Within r2SCAN, W diffusion along the coincidence interface of Ru(0001) with Ta-terminated WC-type TaN(0001) (matched at 16:13 surface cells, rotated by 13.9°, TaN strained by 2.2% and 2.2%) (remark: this method missed its lab check; an idealized interface; metastable, as the host can rebuild around the defect) is found to have a W_Ru–V_Ru pair migration barrier along [21̄1̄0] of 2.82 eV and a W_Ru–V_Ru pair migration barrier along [011̄0] of 2.82 eV.